DFT results

According to vdW-DF-cx, a calcium-on-palladium substitution (site 3 of 3) in vysotskite (PdS) (1-in-16 replacement) (remark: doubtful: it includes the strain energy of another functional's geometry) has a substitutional energy of -2.60 eV.

At the v2-sregTM level, a (110) film of ZrPd₂In (around 9 Å in thickness) shows a theoretical band gap of 0.00 eV.

According to r2SCAN meta-GGA, a zirconium-on-tantalum substitution in HfTa₂Nb₃N₆ in P6̄m2, hexagonal (1-in-8 replacement) has a length of lattice vector a of 2.996 Å, a cell parameter along the c axis of 16.71 Å, a mean distance between the dopant and its 6 nearest neighbours of 2.251 Å and a relative variation of the volume per atom of 0.491 %.

At the r2SCAN meta-GGA level, Nb3Bi in Pm-3n shows a length of lattice vector a of 5.351 Å, a volumetric mass density of 10.57 g/cm³, an avg. NN distance rNN of 2.755 Å and an avg. distance from Bi to its 12 NNs of 2.991 Å. Measurements on it find a = 5.32 Å (β-W type, high-pressure phase).

According to DFT (PBEsol), Ti₂GaC in R3m, rhombohedral has a formation energy from the elements of -0.81 eV per atom.

According to r2SCAN+rVV10, an antimony-on-selenium substitution in a sheet of CrSeBr (1-in-12 replacement) (remark: doubtful: it includes the strain energy of another functional's geometry) has a substitutional energy of 2.50 eV.

According to HSE06 hybrid DFT, CaPtGe(0 0 1) in P2₁/c, monoclinic (10.5 Å slab) has a theoretical band gap of 0.00 eV.

At the PET-OMat-S (machine-learned potential) level, Fe₇Co₅Ni₂ in P4/mmm, tetragonal shows a compression modulus of 164 GPa.

At the HSE06 hybrid DFT level, a neutral single vacancy in body-centered cubic Na (32-site supercell) (remark: doubtful) shows an average DOS within approximately ±0.4 eV of the Fermi level of 0.499 states/eV per atom.

According to r2SCAN meta-GGA, a niobium-on-zinc substitution in chalcopyrite ZnSiAs₂ (Nb doping level: 25%) has a length of lattice vector a of 5.648 Å, a cell parameter along the c axis of 11.04 Å, a mean distance between the dopant and its 4 nearest neighbours of 2.496 Å and a relative variation of the volume per atom of 2.594 %.

According to optPBE-vdW, Y₂PdCuAl₄ in Amm2, orthorhombic (remark: doubtful: it includes the strain energy of another functional's geometry) has a formation energy from the elements of -0.65 eV per atom.

According to HSE06 hybrid DFT, a neutral tin antisite on the copper site in Ag₂CuSnTe₄ in I4̄2m, tetragonal (relative to the pure elements, supercell of 32 atoms) (remark: doubtful: it includes the strain energy of another functional's geometry) has a formation energy of -0.29 eV.

At the DFT (PBEsol) level, Sr substituting for Ba in Ba2Pt3ZnSi4 in C222 (1 in 6) shows an average DOS within approximately ±0.4 eV of the Fermi level of 0.451 states/eV per atom.

According to OFR2, a germanium-on-niobium substitution in wolframite InNbO₄ (1-in-4 replacement) (remark: doubtful: it includes the strain energy of another functional's geometry) has a substitutional energy of 6.28 eV.

At the EAM (force field) level, TiAg₂(101̄1) in P6/mmm, hexagonal (4.5 Å slab) (remark: doubtful: the reference from which the result counts may be unsound) shows a surface energy σ of 1.06 J/m^2.

At the HSE06 hybrid DFT level, a nickel-on-cobalt substitution (next to 2 Cu and 6 Sn) in Co₂AuCu₃Sn₆ in P312, trigonal (1-in-6 replacement) shows an average DOS within approximately ±0.4 eV of the Fermi level of 0.321 states/eV per atom.